Calculated properties

the reaction MoH2Cp2* → MoH2(Cp)* + (Cp)* on Mo(110) precovered with 10.3 CO per nm², 1.75 nm² cell / RPBE//rev-vdW-DF2 (remark: the saddle has no imaginary mode on a rigid slab) / energy of the transition state less that on the clean surface, both relative to the gas: 5.04 eV